Relaxed structures from a DFT study of interstitial O near the interface of Al2SiO5 on GaN(0001)

They can include metastable forms and reference structures, such as a clean host or a free molecule. Learned potentials proposed many of the starting structures, and made any amorphous part.

A periodic cell (Al60Ga150H8N150O153Si30, charge -2), relaxed in HSE06:
551
Lattice="11.037 11.47 0 -11.92 11.47 0 0.5053 -0.5656 23.5528" pbc="T T T"
N -0.265 4.706 0.005
N -6.468 6.284 0.033
N 4.947 6.285 0
N -4.22 8.588 0.014
N -10.453 10.109 0.043
N -8.293 12.365 0.036
N 3.196 12.42 0.041
N 0.507 1.638 0.08
N 2.713 3.952 0.11
N -3.363 5.538 0.148
N -1.194 7.81 0.101
N 7.226 8.587 0.056
N 1.014 10.142 0.056
N -2.05 10.874 0.083
N 9.401 10.859 0.097
N 0.138 13.184 0.087
N -3.876 17.035 0.137
N -1.642 19.328 0.093
N 2.31 15.47 0.158
Ga -3.412 12.216 0.442
Ga 3.629 7.55 0.533
Ga -5.621 9.807 0.523
Ga 8.042 12.174 0.521
Ga -6.481 12.929 0.461
Ga 4.986 12.985 0.456
Ga -4.324 15.188 0.524
Ga 3.185 18.966 0.516
Ga -3.863 3.727 0.588
Ga -4.758 6.816 0.646
Ga 5.853 9.834 0.551
Ga -8.635 10.529 0.59
Ga 2.83 10.588 0.577
Ga -1.215 14.465 0.577
Ga -7.393 15.976 0.597
Ga 4.095 16.014 0.622
Ga 0.946 16.739 0.625
Ga -2.068 17.473 0.643
Ga -5.243 18.287 0.642
Ga -0.742 2.976 0.691
Ga 1.442 5.287 0.656
Ga -1.577 5.979 0.659
Ga 0.587 8.347 0.666
Ga -2.525 9.093 0.7
Ga -11.781 11.349 0.72
Ga -0.287 11.442 0.685
Ga -9.63 13.64 0.7
Ga 1.864 13.701 0.711
Ga 0.154 19.773 0.666
Ga -2.995 20.543 0.73
N -3.861 3.733 2.548
N -7.857 7.552 2.538
N 3.618 7.571 2.537
N -5.618 9.87 2.505
N 5.85 9.886 2.523
N -3.434 12.151 2.46
N 8.044 12.154 2.498
N -6.499 12.895 2.461
N 4.982 12.929 2.461
N -4.315 15.206 2.522
N -0.764 2.969 2.628
N 1.443 5.292 2.605
N -1.63 6.031 2.61
N -4.734 6.815 2.608
N 0.57 8.34 2.601
N -2.52 9.103 2.625
N -8.706 10.608 2.556
N 2.773 10.63 2.552
N -11.808 11.368 2.64
N -0.326 11.391 2.624
N -9.605 13.652 2.624
N 1.885 13.673 2.649
N -1.217 14.445 2.577
N -7.401 15.966 2.57
N 4.099 15.97 2.593
N 0.986 16.756 2.596
N -2.097 17.515 2.602
N -5.206 18.282 2.602
N 0.126 19.799 2.601
N -2.976 20.569 2.649
Ga -5.178 11.646 3.148
Ga -2.991 13.934 3.143
Ga -6.069 14.686 3.144
Ga -2.55 2.46 3.19
Ga 2.767 3.989 3.202
Ga -0.315 4.761 3.238
Ga -3.419 5.526 3.197
Ga -6.519 6.296 3.178
Ga 4.942 6.29 3.175
Ga 1.891 7.069 3.236
Ga -1.196 7.825 3.232
Ga -4.306 8.601 3.201
Ga 7.152 8.594 3.203
Ga -7.382 9.326 3.161
Ga 4.083 9.349 3.172
Ga -10.457 10.104 3.234
Ga 1.014 10.133 3.225
Ga -2.107 10.908 3.2
Ga 9.363 10.891 3.225
Ga 6.279 11.66 3.164
Ga -8.246 12.382 3.186
Ga 3.225 12.406 3.193
Ga 0.104 13.185 3.232
Ga 5.407 14.696 3.183
Ga 2.322 15.476 3.2
Ga -0.776 16.223 3.203
Ga -3.879 16.987 3.178
Ga 1.449 18.519 3.226
Ga -1.643 19.285 3.234
Ga 0.554 1.685 3.258
N -2.545 2.464 5.145
N -6.524 6.294 5.144
N 4.943 6.293 5.138
N -7.396 9.349 5.135
N 4.075 9.357 5.142
N -5.188 11.648 5.122
N 6.281 11.655 5.132
N -8.274 12.399 5.15
N -2.989 13.93 5.119
N -6.082 14.694 5.114
N 5.401 14.699 5.143
N -3.877 16.995 5.144
N 0.552 1.693 5.202
N 2.749 3.985 5.162
N -0.325 4.758 5.181
N -3.423 5.524 5.157
N 1.873 7.066 5.184
N -1.205 7.834 5.183
N -4.311 8.598 5.16
N 7.153 8.6 5.157
N -10.479 10.123 5.182
N 0.997 10.128 5.183
N -2.102 10.891 5.16
N 9.371 10.896 5.17
N 3.203 12.404 5.163
N 0.107 13.169 5.195
N 2.31 15.464 5.166
N -0.774 16.227 5.159
N 1.433 18.532 5.177
N -1.65 19.305 5.182
Ga -4.316 15.198 5.747
Ga 0.103 -0.092 5.821
Ga 2.327 2.203 5.809
Ga -0.78 2.973 5.79
Ga -3.875 3.736 5.774
Ga 4.521 4.505 5.762
Ga 1.444 5.274 5.796
Ga -1.654 6.042 5.777
Ga -4.765 6.805 5.765
Ga 6.708 6.804 5.758
Ga -7.834 7.569 5.791
Ga 3.646 7.576 5.794
Ga 0.561 8.352 5.821
Ga -2.546 9.109 5.792
Ga 8.922 9.104 5.78
Ga -5.642 9.869 5.781
Ga 5.828 9.872 5.789
Ga -8.709 10.618 5.807
Ga 2.761 10.626 5.818
Ga -0.34 11.389 5.821
Ga -3.425 12.161 5.78
Ga 8.043 12.16 5.792
Ga -6.514 12.922 5.768
Ga 4.956 12.925 5.79
Ga 1.876 13.685 5.809
Ga -1.23 14.445 5.775
Ga 4.071 15.983 5.776
Ga 0.992 16.741 5.787
Ga -2.101 17.503 5.758
Ga 0.122 19.811 5.813
N -0.781 2.977 7.74
N -3.882 3.733 7.728
N 4.506 4.511 7.718
N 1.44 5.279 7.744
N -1.648 6.042 7.722
N -4.779 6.8 7.719
N 6.698 6.81 7.712
N -7.844 7.568 7.741
N 3.642 7.577 7.741
N 8.916 9.11 7.73
N -5.655 9.874 7.739
N 5.818 9.878 7.747
N -3.418 12.159 7.738
N 8.046 12.164 7.741
N -6.533 12.934 7.721
N 4.937 12.935 7.74
N -1.228 14.448 7.73
N -4.32 15.197 7.706
N 4.052 15.983 7.732
N 0.991 16.749 7.734
N -2.094 17.51 7.701
N 0.086 -0.088 7.781
N 2.312 2.203 7.781
N 0.566 8.366 7.777
N -2.551 9.098 7.752
N -8.725 10.623 7.773
N 2.746 10.622 7.788
N -0.357 11.381 7.795
N 1.861 13.682 7.791
N 0.127 19.836 7.763
Ga -0.325 4.761 8.346
Ga -3.431 5.535 8.3
Ga -5.197 11.672 8.336
Ga -0.769 16.23 8.339
Ga -3.877 17.002 8.275
Ga -1.657 19.307 8.313
Ga 0.528 1.697 8.386
Ga -2.545 2.475 8.372
Ga 2.757 4.005 8.384
Ga -6.546 6.284 8.391
Ga 4.938 6.286 8.38
Ga 1.888 7.067 8.381
Ga -1.204 7.83 8.357
Ga -4.331 8.584 8.353
Ga 7.15 8.592 8.356
Ga -7.413 9.33 8.418
Ga 4.065 9.339 8.438
Ga -10.486 10.149 8.445
Ga -2.13 10.872 8.428
Ga 9.346 10.878 8.408
Ga 6.271 11.67 8.353
Ga -8.268 12.394 8.41
Ga 3.192 12.398 8.417
Ga 0.075 13.176 8.396
Ga -2.984 13.947 8.374
Ga -6.094 14.72 8.356
Ga 5.371 14.724 8.366
Ga 2.298 15.488 8.409
Ga 1.433 18.526 8.386
Ga 0.986 10.149 8.469
N -3.415 5.542 10.225
N -3.866 17.017 10.196
N -1.64 19.31 10.232
N -2.533 2.494 10.333
N -0.313 4.755 10.294
N 4.922 6.265 10.335
N 1.889 7.063 10.313
N -1.172 7.812 10.297
N -4.355 8.566 10.296
N 7.138 8.586 10.304
N -5.2 11.705 10.258
N 6.263 11.703 10.279
N -2.975 13.966 10.34
N -6.106 14.742 10.308
N 5.353 14.745 10.315
N -0.766 16.232 10.28
N 4.472 17.732 10.346
N 1.414 18.528 10.321
N 0.507 1.696 10.351
N 2.738 4.005 10.353
N -7.421 9.3 10.373
N 4.063 9.311 10.4
N -10.503 10.198 10.442
N -2.175 10.849 10.421
N 9.303 10.881 10.378
N -8.267 12.39 10.386
N 3.187 12.39 10.39
N 0.047 13.178 10.363
N 2.268 15.499 10.387
N 0.967 10.184 10.48
Ga -3.895 3.787 10.847
Ga -1.656 6.034 10.832
Ga 6.707 6.783 10.841
Ga -2.097 17.535 10.767
Ga 2.291 2.204 10.882
Ga 1.43 5.306 10.935
Ga -4.782 6.768 10.867
Ga 0.58 8.335 10.938
Ga -5.647 9.892 10.882
Ga 5.84 9.895 10.925
Ga -6.497 12.943 10.946
Ga 4.951 12.945 10.939
Ga 1.832 13.687 10.89
Ga -4.324 15.273 10.854
Ga 0.099 19.823 10.886
Ga -0.777 3.006 10.962
Ga 4.496 4.515 11.032
Ga -2.583 9.004 10.988
Ga 8.916 9.038 10.98
Ga 11.037 11.41 11.031
Ga -3.479 12.191 10.979
Ga 7.995 12.192 10.964
Ga -1.228 14.505 10.999
Ga 0.934 16.788 11.022
Ga 3.631 7.524 11.104
Ga -8.676 10.593 11.106
Ga 2.796 10.598 11.136
Ga -0.441 11.424 11.057
Ga 4.033 15.988 11.06
Ga 3.159 18.989 11.087
H -2.537 8.509 12.448
H -2.795 20.249 12.474
O -4.708 6.296 12.63
O -5.515 10.42 12.58
O 5.984 10.36 12.642
O -2.163 17.263 12.582
O -5.135 17.858 12.618
O 2.241 2.065 12.743
O -3.913 3.776 12.694
O -1.705 5.621 12.665
O 0.996 8.241 12.738
O 1.786 13.554 12.746
O -4.336 15.323 12.713
O 0.353 19.814 12.684
O 1.17 5.469 12.831
O 7.885 12.532 12.842
O -6.421 13.318 12.81
O 5 13.282 12.799
O 3.05 18.502 12.849
O -0.416 0.362 12.894
O -0.357 3.142 12.863
O 4.139 4.159 12.901
O 3.566 7.049 12.877
O -8.223 10.422 12.884
O 3.183 10.43 12.927
O -0.841 11.877 12.902
O -3.55 12.568 12.851
O -0.837 14.689 12.891
O 3.693 15.616 12.94
O 0.601 16.973 12.919
Al 6.651 13.702 13.437
Al -3.716 16.962 13.42
Al 0.614 1.751 13.508
Al -0.34 4.818 13.451
Al -3.306 5.369 13.468
Al 0.153 13.302 13.518
Al -4.763 13.754 13.451
Al -8.034 13.715 13.577
Al 3.408 13.694 13.6
Al -1 16.37 13.606
Al 2.155 6.635 13.78
Al 1.714 18.045 13.822
O -3.345 10.073 13.907
Al -2.403 11.637 13.907
Al 9.038 11.635 13.899
Si -5.027 10.066 14.035
O 8.129 10.056 14.037
Si 6.433 10.05 14.125
Si 0.105 20.381 14.145
Al -5.152 6.986 14.218
Al 6.308 7.035 14.215
Si 0.538 8.809 14.179
Si 4.274 4.757 14.437
O -1.015 8.84 14.374
O -10.197 10.319 14.441
Si -8.624 10.816 14.377
Si 2.796 10.8 14.434
O -3.372 6.954 14.501
O -5.538 8.61 14.468
Si 3.806 16.201 14.48
O -3.839 18.522 14.515
O 5.875 8.621 14.591
O 1.271 10.187 14.578
O -8.397 12.375 14.638
O -2.743 16.054 14.635
O -1.392 20.288 14.645
Al -2.675 8.559 14.671
O 3.056 12.359 14.668
O 5.56 5.587 14.816
O -2.748 4.429 14.857
Al 8.833 8.598 14.935
O 5.072 17.063 14.855
O 1.131 7.5 15.032
O 0.921 19.185 15
O 2.942 5.488 15.09
O -4.627 13.889 15.126
O 6.609 13.853 15.114
O -7.777 14.708 15.104
O 2.459 16.916 15.117
O 0.783 1.696 15.175
O -0.313 5.234 15.211
O -5.413 11.126 15.156
O 5.994 11.114 15.227
O 0.399 13.185 15.16
O 3.65 14.687 15.152
O -0.737 17.122 15.347
O -2.195 12.026 15.54
O 9.229 12.246 15.465
O -7.937 10.279 15.832
O 3.453 10.281 15.903
Si -1.718 4.719 15.985
Si -2.189 16.571 16.064
O -3.07 8.988 16.257
Al -0.084 18.471 16.33
Al 0.041 6.764 16.378
O 8.429 9.269 16.442
Al 1.142 0.907 16.604
Al -6.293 11.039 16.635
Si -5.061 13.854 16.633
Si 6.23 13.862 16.627
Al 5.066 11.049 16.684
Al 0.52 12.526 16.706
Al -8.092 13.825 16.694
Al 3.273 13.778 16.715
O -1.376 3.354 16.831
O -6.467 12.945 16.809
O -2.702 17.869 16.829
O -1.803 6.072 16.908
O -10.649 10.652 16.944
O 4.879 12.919 16.891
O 1.702 3.546 16.962
Al 2.716 5.028 16.978
Al 9.051 12.843 17.028
O -1.904 15.343 17.011
Al 2.216 16.448 17.042
O 1.061 15.109 17.135
O -0.403 8.24 17.174
O 0.591 10.766 17.159
Al -2.372 12.366 17.188
O -9.132 12.501 17.27
O 2.217 12.506 17.288
O -5.252 15.305 17.254
O 6.066 15.286 17.31
O 1.353 6.183 17.411
Al -8.803 10.663 17.398
Al 2.479 10.674 17.442
O 1.093 17.795 17.409
O -0.743 19.704 17.352
O -4.013 13.003 17.616
O 7.342 13.093 17.581
Al 0.205 3.26 17.71
O 4.03 3.863 17.68
O 3.728 6.57 17.72
O -4.773 6.73 17.706
O 6.48 6.86 17.726
Si -3.478 9.466 17.669
O -5.055 9.959 17.688
O 3.48 18.018 17.694
O -0.808 13.085 17.754
O 3.47 15.255 17.757
O -0.149 1.4 17.884
Si 8.05 9.757 17.878
O 6.427 10.203 17.878
Al -0.478 14.878 17.888
Si 0.188 9.432 18.024
Si -0.02 20.938 18.003
Al -3.063 6.615 18.18
O -9.433 9.078 18.233
O 1.841 9.052 18.214
O -7.26 10.809 18.216
O -2.644 10.828 18.193
O 4.066 10.76 18.243
O 8.923 11.199 18.218
Al -3.725 18.291 18.206
Si -6.148 6.835 18.518
Al 2.258 7.329 18.464
Al 2.078 18.827 18.499
Si 5.135 6.843 18.561
Al -6.349 15.509 18.59
O -3.058 8.325 18.749
Al 4.995 15.469 18.668
O 8.285 8.502 18.865
O -0.12 4.124 19.165
O -2.6 5.269 19.247
Al 5.248 9.927 19.197
Al -6.059 10.017 19.224
O -0.688 21.692 19.225
O -6.559 8.244 19.263
O 4.755 8.232 19.341
Al 10.291 11.646 19.259
O -3.328 16.936 19.279
O -2.222 2.541 19.363
O -0.591 9.767 19.358
O -0.78 15.761 19.412
Al -4.336 13.198 19.502
Al 7.168 13.288 19.482
O 4.95 17.008 19.537
O 5.27 5.532 19.555
O -5.764 14.229 19.627
O -2.835 14.184 19.591
Si -1.662 4.069 19.671
O 5.722 14.276 19.799
Si -2.398 15.762 19.8
Al -2.069 10.48 19.915
O -4.822 11.469 19.877
O 1.635 18.329 20.04
O 2.04 6.963 20.09
O 6.915 11.69 20.151
O -0.76 0.899 20.931
O -2.23 11.869 20.904
O 5.427 10.022 20.997
O -3.4 9.667 21.086
O -6.029 9.933 21.078
O 1.443 2.546 21.341
O -1.277 3.785 21.293
O 2.363 4.7 21.334
O -2.068 7.244 21.311
O 6.332 7.469 21.332
O -8.516 9.043 21.326
O 2.923 9.22 21.339
O 0.856 10.984 21.337
O -10.132 11.084 21.317
O 2.391 13.252 21.337
O -0.414 13.843 21.347
O 1.657 15.999 21.344
O -2.501 18.765 21.323
O -5.212 7.396 21.363
O 8.087 9.778 21.408
Si -4.626 10.788 21.401
O -4.361 13.365 21.379
Al -2.289 13.564 21.444
O 7.388 13.726 21.366
O -7.333 13.958 21.447
O -2.172 15.617 21.432
O -4.362 4.746 21.509
Al -5.899 5.706 21.535
Al 5.613 5.867 21.533
O 0.325 5.964 21.526
Si 2.375 6.331 21.526
O 4.004 6.715 21.54
Al -6.875 8.338 21.521
O 0.295 8.508 21.526
Al 4.562 8.468 21.519
Si 6.841 10.766 21.476
Si -5.713 14.339 21.524
O 4.438 15.349 21.515
Al -0.286 15.677 21.513
O -5.354 15.906 21.506
O -0.09 17.543 21.544
Si 1.836 17.672 21.5
O 3.514 18.031 21.543
O -0.191 20.133 21.466
Al -1.939 2.146 21.63
Al 0.507 4.184 21.621
Si 6.043 14.735 21.553
Al -3.604 7.959 21.68
Al 7.924 8.07 21.701
Al 0.827 12.657 21.735
Al 0.871 0.963 21.777
Al 3.077 3.175 21.82
Si -9.916 9.573 21.819
Si 1.46 9.603 21.83
Al 2.836 14.793 21.846
Si -0.597 7.236 21.908
Si -1.03 18.812 21.896
H 9.89 10.206 22.633
H -1.479 10.31 22.62
H -7.851 11.814 22.571
H 3.55 11.932 22.584
H -2.972 4.984 22.679
H -3.316 16.442 22.667
N -4.659 11.053 23.186
N 6.775 11.126 23.247
N 2.304 6.514 23.398
N -2.45 13.416 23.432
N 5.914 14.21 23.385
N 1.856 17.945 23.401
N -1.964 1.913 23.498
N -6.848 8.703 23.493
N 4.629 8.757 23.478
N -5.606 14.147 23.454
N -0.272 15.666 23.535
